ordered NiGe0.75Si0.25(10-2) [P21/m], ISPIN = 1 by r²SCAN+rVV10 => surface formation energy 1.8 J m⁻²
LaReBeB3(211) [Pbam] by r2SCAN => surface formation energy 1.9 J m⁻²
Rb2MnSnSe2S2 [P-421m] by r²SCAN+rVV10 => highest magnetic moment on any atom 4.27 μ_B, μ_0M_s 0.00 T, energetic preference for ferromagnetism over the lowest-lying alternative ordering -11 meV per magnetic atom
ThH2S(011) [Pmmn] by r2SCAN => IP 6.2 eV
zinc-blende SrS by r²SCANh => calculated smallest direct gap 4.38 eV, ρ 2.69 g cm⁻³ [measured: SrS (NaCl structure, Fm-3m): smallest direct gap = 4.83 eV (2 K, at X); SrS (NaCl type, Fm-3m): density = 3.7 g/cm³]
LuTiSi [P4/nmm] by r2SCAN => mean formation energy of a set of vacancies 2.55 eV
RbMgF3 [Cmcm] by r²SCAN+rVV10 => E_f -3.5 eV per atom
NbMnCo2Sb2 [I-42d] by r2SCAN => E_f -0.3 eV per atom
BiAs3O6 [Pc] by r2SCAN => shear elastic modulus 15 GPa, elastic modulus (E) 36 GPa
Mn4AlSi3N8 [P-4] by r2SCAN => highest magnetic moment on any atom 3.71 μ_B, μ_0M_s 0.05 T, absolute spin polarisation at the Fermi level 7 %, energetic preference for ferromagnetism over the lowest-lying alternative ordering -277.2 meV per magnetic atom
LiZn2InTe4 [P2221], Sb_Te by the study of a defect (r²SCAN+rVV10, along one configuration coordinate) => width of the acceptor-related luminescence band at room temperature 0.34 eV, Huang–Rhys parameter S of the defect center 17.4
BaZr6Pb [Cmcm] by r2SCAN => ρ 6.74 g cm⁻³, decomposition energy ΔEd (compound minus competing phases) 75 meV per atom, cohesive energy per atom 5.00 eV per atom, electronic DOS g(EF) 1.07 per eV per atom